First-principles data

Q: What does r²SCAN+rVV10 give for PCl3 (Pnma)?
A: The calculated band gap is 4.02 eV.